RPBE ΔSCF on r²SCAN+rVV10 geometries predicts that a surface Ir atom (bonded to O and 9 Ir, and to B of the adsorbate; 1.1 Å below the adsorbate-free surface's top heavy atom) beside intact adsorbed BH3 on Ir(111)-(2×2)-O (θ = 1/4, fcc sites) (at a coverage of 0.98/nm²) (remark: its lab check passed, but had no case like this; at best metastable, as a reacted form is lower) has a core-level Ir 4f7/2 binding energy (from the Fermi level, calibrated to one measured line) of 60.87 eV and a core-level Ir 4f7/2 binding-energy shift (relative to the substrate's own line) of 0.06 eV.